DFT results

α-cristobalite SiO₂(101) with a single-silanol density of 4.9 nm⁻², band of the Mo-C stretch of C bonded to Mo and O (mixed with the skeletal bend at C bonded to Mo and O; the higher in wavenumber of 2 such; one mode per cell) at the reacting site after the step Mo(CO)6 → Mo(CO)5* + CO, in-plane cell area of 1.6 nm² / r2SCAN+rVV10 (remark: the product may have lower forms) / mean length of the stretching bonds 1.960 Å / Cartesian force constant between the bond's two atoms (along the bond) 13.5 eV/Å² / share of the named motion in the band 77 %